crystal; space group; case; method; remark; result
BaCa2P2; P-3m1; +3% axial strain along [11-20] at fixed cross-section; r2SCAN; -; "E(ε) − E(0) 6.267 meV/atom; tension-positive uniaxial stress 2.123 GPa"
Pt4AgTiCu4; Pmmm; -4.5% (100) biaxial strain, out-of-plane dimension fixed; EAM (force field); doubtful: it relaxed to a cell whose proportions differ from the given one's by over 8%; "E(ε) − E(0) 71.03 meV/atom; average of the two in-plane principal stresses (tension taken as positive) -20.36 GPa"